Formula; Space group; Case; Method; Remark; Result
SrMnGa; P4/nmm; -; r²SCAN; -; "electronic DOS in a window of about ±0.2 eV centered on the Fermi energy 0.566 states/eV per atom; spin polarization near EF 11.15 %; maximum site-projected spin moment 3.770 Bohr magnetons"
NbNi₂Cu₃Al₂; P3m1; -; r²SCAN; -; electronic DOS in a window of about ±0.2 eV centered on the Fermi energy 0.478 states/eV per atom
SrCaPt₄Sb₄; P4mm; +1.5% (001) biaxial strain; rSCAN; doubtful; electronic DOS in a window of about ±0.2 eV centered on the Fermi energy 0.488 states/eV per atom
La2NiCu; Amm2; -; LAK; -; "electronic DOS in a window of about ±0.2 eV centered on the Fermi energy 0.927 states/eV per atom; mean Fermi velocity ⟨vF⟩ 3.237 10⁵ m/s"
Cu5Al4; I4/mmm; -1% uniaxial strain along [100]; r²SCAN; -; "electronic DOS in a window of about ±0.2 eV centered on the Fermi energy 0.295 states/eV per atom; ΔE vs. the undeformed cell 0.391 meV per atom; uniaxial stress (+ tensile, − compressive) -1.132 GPa"
TaNbCo₅Ni; P4/mmm; -; r2SCAN-L; -; electronic DOS in a window of about ±0.2 eV centered on the Fermi energy 0.909 states/eV per atom
Y₃Ir; Cmcm; P = 6 GPa; LDA; -; electronic DOS in a window of about ±0.2 eV centered on the Fermi energy 1.087 states/eV per atom
FeB₂; P6/mmm; -; PBEsol; -; "electronic DOS in a window of about ±0.2 eV centered on the Fermi energy 0.650 states/eV per atom; mean Fermi velocity ⟨vF⟩ 3.341 10⁵ m/s; spin polarization near EF -46.91 %; G_VRH 144.1 GPa; Hill-averaged Young's modulus 374.1 GPa; elastic stiffness coefficient c11 588.2 GPa"
IrCu₂Al₄; Cmmm; P = 3 GPa; r²SCAN; -; electronic DOS in a window of about ±0.2 eV centered on the Fermi energy 0.224 states/eV per atom
Y₃CoC₄; C2/m; -; PBEsol; -; "electronic DOS in a window of about ±0.2 eV centered on the Fermi energy 0.266 states/eV per atom; G_VRH 34.88 GPa; Hill-averaged Young's modulus 95.80 GPa; polycrystalline Poisson's ratio ν (Hill average) 0.373; aggregate compressional wave velocity VP 5.588 km s⁻¹; polycrystalline shear wave velocity 2.512 km s⁻¹"
MnCu₃Zn₄; P4/mmm; -1.5% (100) biaxial strain; r²SCAN; -; "electronic DOS in a window of about ±0.2 eV centered on the Fermi energy 0.303 states/eV per atom; spin polarization near EF -16.89 %; maximum site-projected spin moment 3.734 Bohr magnetons"
MoCo₂IrSi₅; Cm; -; BEEF-vdW; -; electronic DOS in a window of about ±0.2 eV centered on the Fermi energy 0.335 states/eV per atom
Ge2Si5C; P3m1; -; PBEsol; -; electronic DOS in a window of about ±0.2 eV centered on the Fermi energy 0.127 states/eV per atom
Cu2BiMnSe4; I-42m; on the lattice of Cu2InMnSe4; LDA; -; "electronic DOS in a window of about ±0.2 eV centered on the Fermi energy 0.371 states/eV per atom; spin polarization near EF 83.07 %; maximum site-projected spin moment 3.674 Bohr magnetons"
Bi₄SeS₂; R3̄m; -; HSE06; -; electronic DOS in a window of about ±0.2 eV centered on the Fermi energy 0.109 states/eV per atom
Nb₃FeCu; Fmmm; fixed Zr₃FeCu cell; SOGGA; -; electronic DOS in a window of about ±0.2 eV centered on the Fermi energy 1.295 states/eV per atom